Computed values

Calculations on ordered Ba0.25Sr0.25Ca0.5S2 (space group P2) with SOGGA yield a formation energy from the elements of -1.37 eV atom⁻¹.
With r2SCAN+rVV10, we obtain for ordered ReSSe0.5Te0.5 (space group P3m1) a formation energy from the elements of -0.11 eV atom⁻¹.
With r2SCAN, we obtain for TiNb3Al4 (space group Pm) a formation energy from the elements of -0.34 eV atom⁻¹.
Calculations on CsKLiP (space group R3m) with HSE06 yield a formation energy from the elements of -0.33 eV atom⁻¹.
Calculations on AuC4N3 (space group Ima2) with rVV10 (remark: doubtful: it relaxed to a cell whose proportions differ from the given one's by over 8%) yield a formation energy from the elements of 0.49 eV atom⁻¹.
With PBEsol, we obtain for TiCrN (space group P4/nmm) a formation energy from the elements of -1.26 eV atom⁻¹.
With rVV10, we obtain for Hf3Te2SH3Br3 (space group Cm) a formation energy from the elements of -1.08 eV atom⁻¹.
Calculations on InAl3As4 (space group I-42m) with PET-OMat-S+D3(BJ) (machine-learned potential) yield a formation energy from the elements of -0.35 eV atom⁻¹.
Calculations on W2IrPt (space group P4/mmm) with r2SCAN yield a formation energy from the elements of -0.25 eV atom⁻¹.
With HSE06, we obtain for Ga3Bi3Te4Se2 (space group P-1) a formation energy from the elements of -0.25 eV atom⁻¹.
Calculations on Mg2GeTe4 (space group I-42m) with r2SCAN yield a formation energy from the elements of -0.59 eV atom⁻¹.
With GAM, we obtain for InGa3P2As2 (space group Cm) a formation energy from the elements of -0.26 eV atom⁻¹.
Calculations on hafnium monosulfide (HfS) (space group F-43m) with RPA@r2SCAN yield a formation energy from the elements of -0.80 eV atom⁻¹.
With PET-OMAD-S (machine-learned potential), we obtain for Ga4AlN4P (space group R3m) a formation energy from the elements of -0.55 eV atom⁻¹.
Calculations on ordered Sn0.3Ge0.1Si0.6 (space group R3m) with PET-MAD-S 1.6+D3(BJ) (machine-learned potential) yield a formation energy from the elements of 0.14 eV atom⁻¹.
Calculations on CuAgB2O4 (space group C2) with RPA@r2SCAN yield a formation energy from the elements of -1.65 eV atom⁻¹.